First-principles data

spinel MgRh$_2$O$_4$
functional: r2SCAN
shear modulus μ: 58 GPa
elastic modulus (E): 157 GPa

Sr2CdBr6 (P21/c)
functional: r2SCAN+rVV10
shear modulus μ: 11 GPa
elastic modulus (E): 30 GPa

ordered Sr$_{0.5}$Ca$_{0.5}$F$_2$ (Cmc2$_1$)
functional: r2SCAN+rVV10
remark: without LO-TO splitting
maximum zone-center phonon frequency (no LO-TO splitting): 465 cm-1

AlGe (P6$_3$/mmc)
functional: r2SCAN
volumetric mass density: 3.64 g/cm³
E$_{compound}$ − E$_{competing}$ phases: 242 meV/atom
cohesive energy (E$_{coh}$): 3.49 eV atom⁻¹
Fermi-level density of states: 0.37 per eV per atom

Sr6CdZr(BO3)6 (R-3), (02-21) surface
functional: r2SCAN
γ$_{surf}$: 1.0 J/m^2

Ca4Te3S (R3m)
functional: r2SCAN+rVV10
volumetric mass density: 2.99 g/cm³
E$_{compound}$ − E$_{competing}$ phases: 368 meV/atom
cohesive energy (E$_{coh}$): 4.13 eV atom⁻¹

trititanium pentoxide (C2/m), (110) surface
functional: r2SCAN
vacuum work function: 3.9 eV

Sr2TmNbO6 (Imm2)
functional: r2SCAN
mean atomic volume: 14 Å³/atom

β-silver orthovanadate
functional: r2SCAN
electronic contribution to the dielectric constant from r2SCAN: 5.00

Ca$_2$ZrN$_2$ (P-3m1)
functional: linear response in r2SCAN
electron-phonon coupling constant λ: 0.25

skutterudite Sn$_3$Ir$_2$S$_3$ (R-3)
functional: AMSET without the carriers' screening of phonons (r2SCAN's bands fitted to HSE06's, with spin-orbit coupling)
μ$_h$ (AMSET, 600 K): 144 cm²/(V s)
p-type PF_max (AMSET, 600 K): 8.0 μW/(cm K²)
AMSET thermopower at 600 K for 10¹⁹ cm⁻³ hole doping: 202 uV/K
peak p-type ZT at 600 K with an assumed lattice thermal conductivity: 0.37
hole mobility μ$_h$ at 600 K along the second-highest-mobility axis (AMSET): 143 cm²/(V s)
hole POP scattering rate at 600 K (undoped crystal): 48.3 per ps

BaPd$_2$As$_2$ (I4/mmm)
functional: r2SCAN+rVV10
net spin moment: 0.0 μB per atom

Y6Ga2Al (Immm)
functional: r2SCAN
hyperbolic window width ΔE: 0.00 eV
C* (CIE L*C*h): 4
L* value: 76.7
red–green coordinate a*: 1
b* value: 4
lowest principal plasma energy: 1.02 eV

bismuth nickel manganese oxide (C2/c)
functional: r2SCAN+U
formation energy from the elements: -1.5 eV atom⁻¹

tribarium silicate (I4/mcm)
functional: a photodiode's simulation (drift-diffusion, with HSE06's gap and AMSET on r2SCAN's bands)
photodiode cut-off frequency: 0.23 GHz
efficiency-bandwidth product: 0.23 GHz
saturation photocurrent per unit area: 41.1 A/cm²
quantum efficiency under 193 nm illumination: 100 %

KTiPSe$_5$ (C2/m)
functional: r2SCAN+rVV10
bulk elastic modulus: 19 GPa

YAgTe2 (P-421m), temperature: 300, bands: hse06, doping: 20
functional: Boltzmann transport at a constant relaxation time (r2SCAN's bands fitted to HSE06's, with spin-orbit coupling)
thermopower at 300 K for electron doping of 10²⁰ cm⁻³ within the constant scattering time approximation: -134 uV/K
n-type conductivity mass at 300 K and a doping level of 10²⁰ cm⁻³: 0.62 m₀
n-type N$_v$*K* at 300 K and a carrier density of 10²⁰ cm⁻³: 2.5
maximum n-type power factor at 300 K (τ = 10 fs): 9.2 μW/(cm K²)
n-type PF_max (best axis, 300 K, τ = 10 fs): 19.1 μW/(cm K²)
best-to-worst-axis S²σ ratio at 300 K, at the electron concentration that maximises the best-axis S²σ: 4.4

ZnGaPS (Pmn2$_1$)
functional: r2SCAN
shear modulus μ: 45 GPa
elastic modulus (E): 115 GPa

CrMnSi$_2$ (P2$_1$)
functional: PBEsol, Reuss's bound at 300 K
B$_R$ (300 K, PBEsol): 195.7 GPa

platinum digermanide (Pnnm)
functional: r2SCAN
formation energy from the elements: -0.3 eV atom⁻¹

MgHgGe2P4 (I-4), (101) surface
functional: r2SCAN+rVV10
γ$_{surf}$: 0.9 J/m^2

tetragonal platinum(II) sulfide
functional: r2SCAN
remark: without LO-TO splitting
maximum zone-center phonon frequency (no LO-TO splitting): 474 cm-1

CaBeO2 (I-42d)
functional: HSE06
computed minimum direct band gap: 6.74 eV

P2O5 (Fdd2)
functional: r2SCAN+rVV10
shear modulus μ: 28 GPa
elastic modulus (E): 70 GPa
measured: P2O5 (amorphous): shear modulus 12.1 GPa, Young's modulus 31.3 GPa (293 K)